Simulation summary

When CaBe2As2(11-20) surface [P-3m1, No. 164] (7.7 Å thick film) is calculated with HSE06@PBE, the calculated lowest direct bandgap is 2.574 eV.